{"compound": "(001)-oriented Li4P2O8·4H2O surface", "space_group": "P2_1/c", "system": "terminated by H (out of OH), with O (out of OH), O, H, H, H, O, PO, LiO, O, 2 Li, O, LiO, PO, O, H, H, H, O, OH, OH and O beneath, from the bulk band edges", "method": "DFT (r2SCAN)", "ionization potential (IP) [eV]": 6.75}
{"compound": "tetragonal SrSnO3", "space_group": "I4/mcm", "system": "Sr vacancy", "method": "r2SCAN with HSE06 band edges", "no. of unpaired electrons for defect charge -1": 1, "no. of unpaired electrons for defect charge -2": 0.00}
{"compound": "AgBSe2", "space_group": "I-42d", "system": "Ag-site vacancy, in the growth that favours it most", "method": "r2SCAN with HSE06 band edges", "defect formation energy with EF halfway between the VBM and CBM [eV]": -0.75}
{"compound": "geikielite (MgTiO3)", "space_group": "R-3", "system": "(01-12) surface, ending in O over O and MgTi, from the bulk band edges", "method": "DFT (r2SCAN)", "ionization potential (IP) [eV]": 6.89}
{"compound": "(110)-oriented Sc2Pd2In surface", "space_group": "P4/mbm", "system": "terminated by half a plane of In, with Sc beneath", "method": "DFT (r2SCAN)", "E_surf [J/m²]": 1.48}
{"compound": "cristobalite-like GeSe2", "space_group": "I-42d", "system": "vanadium-on-Ge substitution, in the growth that favours it most", "method": "r2SCAN+rVV10 with HSE06 band edges", "E_form at the VBM (q = +1) [eV]": 0.47, "E_form at the VBM (q = 0) [eV]": 0.87, "E_form at the VBM (q = -1) [eV]": 2.19, "E_form at the VBM (q = -2) [eV]": 4.52, "E_form at the VBM (q = -3) [eV]": 7.02}
{"compound": "Ni4Ir3", "space_group": "I4/mmm", "system": "(103) surface, ending in half a plane of Ir over Ir and Ni", "method": "DFT (r2SCAN)", "E_surf [J/m²]": 2.56}
{"compound": "monoclinic HfO2", "space_group": "P2_1/c", "system": "defect pair of a W-on-Hf substitution and a Si-on-Hf substitution", "method": "hybrid DFT (HSE06)", "Eb (energy cost of separating the pair) for (Si_Hf-W_Hf)^{•••} from Si_Hf^{•} + W_Hf^{••} [eV]": 0.33, "Eb (energy cost of separating the pair) for (Si_Hf-W_Hf)^{••} from Si_Hf^{×} + W_Hf^{••} [eV]": 0.81, "Eb (energy cost of separating the pair) for (Si_Hf-W_Hf)^{•} from Si_Hf^{×} + W_Hf^{•} [eV]": 0.43, "Eb (energy cost of separating the pair) for (Si_Hf-W_Hf)^{×} from Si_Hf^{×} + W_Hf^{×} [eV]": 0.05, "Eb (energy cost of separating the pair) for (Si_Hf-W_Hf)′ from Si_Hf′ + W_Hf^{×} [eV]": 0.03, "Eb (energy cost of separating the pair) for (Si_Hf-W_Hf)′′ from Si_Hf′ + W_Hf′ [eV]": 0.07}
{"compound": "(31-1)-oriented Zn2MnPd2O8 surface", "space_group": "C2/m", "system": "O-terminated, with O and PdO beneath, from the bulk band edges", "method": "hybrid DFT (HSE06)", "E_vac − E_CBM [eV]": 5.10}
{"compound": "luzonite-type In0.25Ga0.75As", "system": "Si-on-Ga substitution", "method": "r2SCAN+rVV10 with HSE06 band edges", "remark": "further charges may be stable", "(+/0) charge transition level above the VBM [eV]": 0.99, "(+/0) charge transition level below the CBM [eV]": 0.01}
{"compound": "CaGa2As2", "space_group": "P6_3/mmc", "system": "interstitial H atom, in the growth that favours it most", "method": "r2SCAN with HSE06 band edges", "E_form at the VBM (q = +1) [eV]": 1.88, "E_form at the VBM (q = 0) [eV]": 1.65, "E_form at the VBM (q = -1) [eV]": 1.66}
{"compound": "Y6TeO12", "space_group": "R-3", "system": "Y vacancy", "method": "hybrid DFT (HSE06)", "remark": "further charges may be stable", "(+/0) charge transition level above the VBM [eV]": 1.61, "(+/0) charge transition level below the CBM [eV]": 3.14, "(0/-) charge transition level above the VBM [eV]": 1.70, "(0/-) charge transition level below the CBM [eV]": 3.04, "(-/3-) charge transition level above the VBM [eV]": 1.92, "(-/3-) charge transition level below the CBM [eV]": 2.83}
{"compound": "sphalerite-type CdTe", "system": "defect pair of an interstitial H atom and a Cd-site vacancy", "method": "hybrid DFT (HSE06)", "total magnetization for charge state q = +1 [Bohr magnetons]": 0, "total magnetization for charge state q = -1 [Bohr magnetons]": 0}
{"compound": "h-BN", "space_group": "P63/mmc", "system": "W on B's site", "method": "r2SCAN+rVV10 with HSE06 band edges", "(2+/+) charge transition level above the VBM [eV]": 1.02, "(2+/+) charge transition level below the CBM [eV]": 4.50, "(+/0) charge transition level above the VBM [eV]": 3.05, "(+/0) charge transition level below the CBM [eV]": 2.47, "(0/-) charge transition level above the VBM [eV]": 3.76, "(0/-) charge transition level below the CBM [eV]": 1.76}
{"compound": "GdAlxGa1−xO3 (x = 0.125)", "space_group": "Pnma", "system": "substitutionally disordered alloy", "method": "DFT (r2SCAN)", "mean magnitude of ms(Gd) inside atomic spheres [Bohr magnetons]": 6.86}
{"compound": "alpha-Si3N4", "system": "interstitial O atom", "method": "DD-RSH-CAM", "(+/0) charge transition level above the VBM [eV]": 1.74, "(+/0) charge transition level below the CBM [eV]": 5.55, "(0/2-) charge transition level above the VBM [eV]": 3.37, "(0/2-) charge transition level below the CBM [eV]": 3.92}
{"compound": "Mg6SnO8", "space_group": "Fm-3m", "system": "F on O's site, site 24e at 0.24 0 0, in the growth that favours it most", "method": "r2SCAN with HSE06 band edges", "remark": "further charges may be stable; The perfect crystal gains by a distortion that a defect or a carrier set off in another calculation, so it is probably unstable at 0 K, and these numbers are for the undistorted form", "defect formation energy with EF halfway between the VBM and CBM [eV]": 0.56}
{"compound": "(111)-oriented half-Heusler MgCuSb surface", "system": "terminated by half a plane of Mg, with Cu beneath", "method": "DFT (r2SCAN)", "E_vac − EF [eV]": 3.02}
{"compound": "(001)-oriented BaAu surface", "space_group": "Pnma", "system": "BaAu-terminated, with BaAu beneath", "method": "DFT (r2SCAN)", "average surface stress (fxx + fyy)/2 (positive in tension) [N/m]": 0.5}
{"compound": "DyPSe3S", "space_group": "P-1", "system": "interstitial H atom", "method": "DD-RSH-CAM", "remark": "4f levels left out", "(+/-) charge transition level above the VBM [eV]": 1.87, "(+/-) charge transition level below the CBM [eV]": 0.68}
{"compound": "(100)-oriented ZnAlON surface", "space_group": "Pca2_1", "system": "ZnAlON-terminated, with ZnAlON beneath, from the bulk band edges", "method": "hybrid DFT (HSE06)", "ionization potential (IP) [eV]": 6.77}
{"compound": "(100)-oriented Heusler Rh2CuSn surface", "system": "terminated by half a plane of CuSn, with 2 Rh beneath", "method": "DFT (r2SCAN)", "vertical relaxation of surface copper (negative towards the centre of the slab) [Å]": -0.14, "vertical relaxation of surface tin (negative towards the centre of the slab) [Å]": -0.22}
{"compound": "SrAl2Cl8", "space_group": "P2/c", "method": "r2SCAN+rVV10", "cell volume per atom [Å3/atom]": 27.2}
{"compound": "(010)-oriented CrNiB3 surface", "space_group": "Cmcm", "system": "Ni-terminated, with B beneath", "method": "DFT (r2SCAN)", "E_vac − EF [eV]": 5.05}
{"compound": "(101)-oriented YSc2InO surface", "space_group": "P4/mmm", "system": "YSc-terminated, with ScInO beneath and, on the other side, ScInO-terminated, with YSc beneath", "method": "DFT (r2SCAN)", "mean specific surface energy [J/m²]": 1.39, "mean tensile surface stress τ (in-plane average) [N/m]": 1.6}
{"compound": "ordered MgSn0.5Si0.5P2", "space_group": "I-4", "system": "Al-on-Sn substitution, in the growth that favours it most", "method": "r2SCAN with HSE06 band edges", "remark": "further charges may be stable", "defect formation energy with EF halfway between the VBM and CBM [eV]": 0.53}
{"compound": "beta-VO(SO4)", "space_group": "Pnma", "system": "(101) surface, ending in O over V", "method": "r2SCAN+U", "atom-projected moment m of the V atoms closest to the surface [Bohr magnetons]": 0.63}
{"compound": "GaV2O6", "space_group": "Cm", "method": "r2SCAN+U", "magnetization M [μB/atom]": 0.11}
{"compound": "(10-1)-oriented alpha-PrB3O6 surface", "system": "terminated by 2 O, with B beneath, from the bulk band edges", "method": "hybrid DFT (HSE06)", "remark": "4f levels left out", "E_vac − E_CBM [eV]": 0.47}
{"compound": "InGaZnO4", "space_group": "P2/m", "system": "Sn on In's site next to W on In's site, an ordered alloy", "method": "DFT (r2SCAN)", "remark": "Sn_In–W_In(+4) may not be converged", "(4+/3+) charge transition level above the VBM [eV]": 1.03}
{"compound": "low quartz (SiO2)", "system": "defect pair of a Mg-on-Si substitution and a B-on-Si substitution", "method": "DFT (r2SCAN)", "(0/-) charge transition level above the VBM [eV]": 2.36, "(-/2-) charge transition level above the VBM [eV]": 2.42}
{"compound": "(112)-oriented orthorhombic CrVO4 surface", "space_group": "Cmcm", "system": "terminated by 2 O, with O beneath, from the bulk band edges", "method": "hybrid DFT (HSE06)", "E_vac − E_CBM [eV]": 4.65}